r²SCANh predicts that NaLi3TiO4 [P-43m] has an enthalpy of formation of -2.37 eV/atom.
r2SCAN gives Br6 Cs2 Na1 Tl1 [Fm3̄m] an enthalpy of formation of -1.46 eV/atom.
r²SCAN+U predicts that Li2V2O5(SO4) [Cc] (no spin) has an enthalpy of formation of -2.14 eV/atom.
PBE gives defect chalcopyrite CdAl₂Se₄ [I4̄] an enthalpy of formation of -0.82 eV/atom.
r2SCAN gives Sr2PO3F3 [P1] an enthalpy of formation of -3.47 eV/atom.
PBE predicts that Hg1 Sn1 Sr2 [Fm3̄m] has an enthalpy of formation of -0.66 eV/atom.
r2SCAN gives Cu2 Mg3 Ni2 O8 [C2/m] an enthalpy of formation of -1.73 eV/atom.
In the lab, Lu2 O3 (cubic, Ia-3) shows a formation enthalpy of -1878.2 kJ/mol (298 K). PBE gives Lu2 O3 [Pbcn] an enthalpy of formation of -3.45 eV/atom.
r2SCAN gives Sr3LaCrTc3O12 [P1] an enthalpy of formation of -2.61 eV/atom.
r2SCAN predicts that Al1 Au1 Ti1 [F4̄3m] has an enthalpy of formation of -0.51 eV/atom.
In the lab, CrO2H (phase not stated) shows a formation enthalpy of -1.94 eV/atom (298 K). r²SCAN+rVV10 gives CrO2H [R-3m] an enthalpy of formation of -1.96 eV/atom.
r²SCAN+rVV10 predicts that Eu2 N2 O2 Ta1 [I4/mmm] has an enthalpy of formation of -2.37 eV/atom.
r²SCAN+rVV10 predicts that MgGa2Te4 [P21] has an enthalpy of formation of -0.52 eV/atom.
r2SCAN gives C1 N1 O1 Rb1 [P4mm] an enthalpy of formation of -1.06 eV/atom.
r²SCAN+rVV10 gives ordered Sn₀.₅Ge₀.₅Te [Cm] an enthalpy of formation of -0.15 eV/atom.
PBE gives Al2 Be15 Sc2 [R3̄m] an enthalpy of formation of -0.14 eV/atom.